* tetragonal Al4Fe3 (space group I4/mmm, no. 139), (100) surface plane, 5.9-Å-thick slab: HISS (remark: doubtful: the cells may be in different spin or electronic states, so their differences needn't come from the stated change) density of states within about 0.2 eV of the Fermi level 0.245 states/eV per atom, spin polarisation near the Fermi level -28.31 %, largest spin moment on one atom 3.009 μB
* hexagonal CuHf6Te2 (space group P-62m, no. 189), (10-10) surface plane, 13.0-Å-thick slab: HSE06 (remark: doubtful: it includes the strain energy of another functional's geometry) surface energy 1.41 J/m²
* GaAl3AsP2Bi (space group Cm): PBEsol bulk modulus 68 GPa
* rhombohedral Ga8ZnNi6 (space group R-3, no. 148), neutral interstitial Ga, 30-atom host supercell: r2SCAN largest shift of a host atom 2.399 Å
* tetragonal SnInMg14 (space group P4/mmm, no. 123), Cd atom occupying a Mg lattice site (site 2 of 5), 1-in-28 replacement: HSE06 density of states within about 0.4 eV of the Fermi level 0.347 states/eV per atom
* Ca3MnNiO6 (space group R-3c), neutral Ni-on-Mn antisite, 44-atom cell: GW (G₀W₀@r²SCAN) (remark: not the ground state) theoretical widest gap near the Fermi level 3.242 eV, theoretical gap between filled and empty levels 3.242 eV
* monoclinic CuZn7Au3 (space group Cm, no. 8): PBEsol formation energy -0.17 eV per atom
* Ta4W3Ir (space group Pmmm), Ti substituting for Ta (next to 2 Ir and 6 W), 1 in 16: PET-OMat-S (machine-learned potential) substitution energy -0.11 eV